DFT results

[HSE06] cubic Sr2AlNbO6 (Fm-3m), +3% uniaxial strain along [111]: theoretical smallest direct gap = 4.384 eV
[r²SCAN+SOC] CdAlGaSe3Te (P1): theoretical smallest direct gap = 2.015 eV
[HSE06] double perovskite Sr2AlTaO6 (Fm-3m), +2.4% uniaxial strain along [001]: theoretical smallest direct gap = 5.159 eV, energy relative to the unstrained cell = 4.802 meV/atom, uniaxial stress, positive in tension = 5.230 GPa
[HSE06] monoclinic NaGaAs (C2/m): theoretical smallest direct gap = 0.955 eV
[HSE06] AlBN2 (Pmc21), +1% biaxial strain in the (001) plane: theoretical smallest direct gap = 5.936 eV
[LDA] monoclinic NaLiH4O2BrI (Pm): theoretical smallest direct gap = 3.789 eV
[LC-ωPBE] SnTiO3 (P21/m), on the lattice of PbTiO3: theoretical smallest direct gap = 8.230 eV
[HSE06] hexagonal ZnMoN2 (P63/mmc): theoretical smallest direct gap = 2.373 eV
[HSE06] rhombohedral Ba2SSe (R-3m), -0.8% uniaxial strain along [0001]: theoretical smallest direct gap = 3.152 eV, energy relative to the unstrained cell = 0.359 meV/atom, uniaxial stress, positive in tension = -0.372 GPa
[HSE06] CsRbWF6 (P3m1) (remark: doubtful): theoretical smallest direct gap = 1.355 eV
[GW (G₀W₀@r²SCAN)] β-Ga2O3 (C2/m), +1% uniaxial strain along [010]: theoretical smallest direct gap = 4.521 eV [lab value: unstrained Ga2O3 (β, C2/m): smallest direct gap = 4.9 eV (ARPES)]
[evGW0@r²SCAN] MgHg2Zn3S6 (P3m1), at 1.5 GPa: theoretical smallest direct gap = 2.011 eV